DFT results

CrWCu2Al2 (P4mm) by MACE-MPA-0 (machine-learned potential) → highest zone-centre vibration of the computed cell 293.6 cm⁻¹, energy of mixing from CrCuAl and WCuAl in the P4/nmm structure 3.104 meV/atom
Zn$_{2}$VO$_{4}$ (zinc vanadium oxide) (Fd-3m) by r2SCAN meta-GGA (remark: doubtful: the run may have ended in a false, metastable or unconverged electronic or spin state) → highest zone-centre vibration of the computed cell 738.5 cm⁻¹